| Crystal | Case | Functional | Remark | Bader charge of the reacting Ru atom at the transition state [e] | Bader charge of the reacting C atom at the transition state [e] | Bader charge of the reacting H atom at the transition state [e] |
|---|---|---|---|---|---|---|
| bare Ru(0001) | reaction HfCp(NMe2)3 → C11H22HfN3* + H* (by C-H scission; HfCp(NMe2)3 = (cyclopentadienyl)tris(dimethylamido)hafnium) at a full inhibitor layer of 2,2,6,6-tetramethyl-3,5-heptanedione (enol) (bound by Hthd → C11H19O2* + ½ H2; 1.9 per nm²), less one molecule per cell,, 1.57 nm² cell | r²SCAN+rVV10 | the inhibitors move aside, over an unknown barrier | 0.06 | -0.30 | -0.02 |